Simulation summary

- GaN(0001), with OH on three in four of the top Ga atoms and H2O on the rest, reaction O-H* + Hf(NMe2)4 → O-Hf(NMe2)3* + HNMe2 (with further changes of bonds; Hf(NMe2)4 = tetrakis(dimethylamido)hafnium), 1.05 nm² cell, gas at 10 Pa: transition-state theory on HSE06-D3(BJ)//r2SCAN+rVV10 (remark: r2SCAN+rVV10 missed its lab check on sticking probabilities; a lower path may exist; a lower, reacted state exists; the polar slab has an unscreened field; the slab has a lower form) Arrhenius activation energy of the reaction from the adsorbed state (250 °C) 0.26 eV, log10 of the rate constant of the reaction from the adsorbed state in s⁻¹ (250 °C) 10.2, log10 of the reaction probability per collision (250 °C) -3.7
- bare (0001) face of cobalt, reaction MoCl5 → MoCl4* + Cl* at a full inhibitor layer of butylphosphonic acid (bound by BuPO3H2 → PC4H10O3* + ½ H2; 5.4 per nm²), A = 1.47 nm², P = 10 Pa: transition-state theory on optB88-vdW//r2SCAN+rVV10 (remark: not checked against measurements; a surface atom is drawn up, over an unknown barrier; an upper limit; from a constrained structure, not a true saddle; the adsorbed precursor is ionized, so this holds only at about one per cell; the true top may be higher; with estimated vibrations) Arrhenius activation energy of the reaction from the adsorbed state (400 °C) 4.39 eV, log10 of the rate constant of the reaction from the adsorbed state in s⁻¹ (400 °C) -20.7
- bare Cu(111), reaction Ru(tmm)(CO)3 → Ru(tmm)(CO)2* + CO* (Ru(tmm)(CO)3 = tricarbonyl(trimethylenemethane)ruthenium) at a full inhibitor layer of 1-hexene (bound by BuCHCH2 → C6H11* + ½ H2; 2.7 per nm²), 1.48 nm² cell, gas at 10 Pa: transition-state theory on rev-vdW-DF2//r2SCAN+rVV10 (remark: not checked against measurements; from a constrained structure, not a true saddle; the inhibitors move aside, over an unknown barrier; the top may be a constrained point on the way into the layer; with estimated vibrations) Arrhenius activation energy of the reaction from the adsorbed state (250 °C) 1.16 eV, log10 of the rate constant of the reaction from the adsorbed state in s⁻¹ (250 °C) 0.9, log10 of the reverse rate constant in s⁻¹ (250 °C) 5.7, log10 of the forward rate per site in s⁻¹, ignoring the reverse reaction (250 °C) -7.4
- bare (110) face of tungsten, reaction [C4H9S]* + HfCp2Me2 → Me* + [C4H9S]Hf(C5H5)2Me (HfCp2Me2 = bis(cyclopentadienyl)dimethylhafnium) at a full inhibitor layer of butanethiol (bound by BuSH → C4H9S* + ½ H2; 6.1 per nm²), A = 1.48 nm², P = 10 Pa: transition-state theory on optB88-vdW//r2SCAN+rVV10 (remark: not checked against measurements; from a constrained structure, not a true saddle; with estimated vibrations) Arrhenius activation energy of the reaction from the adsorbed state (250 °C) 8.72 eV, log10 of the rate constant of the reaction from the adsorbed state in s⁻¹ (250 °C) -74.0, log10 of the reaction probability per collision (250 °C) -87.1